Q: What does DFT-r2SCAN give for NaTl2InSe4 (I422)?
A: The heat of formation is -0.47 eV/atom.

Q: What does DFT-r2SCAN give for CsLiSe2 (I4/mcm)?
A: The theoretical minimum direct energy gap is 1.86 eV.

Task: estimate the RPBE against the same mixture result for UMo4Ir15 (R-3m) (compare: mixture).
Answer: E_RPBE(compound) − E_RPBE(competing-phase mixture) 35 meV atom⁻¹

Q: What does DFT-PBE give for Ti2VSi4Sb2 (Cmcm)?
A: The net magnetization is 0.00 μB/atom.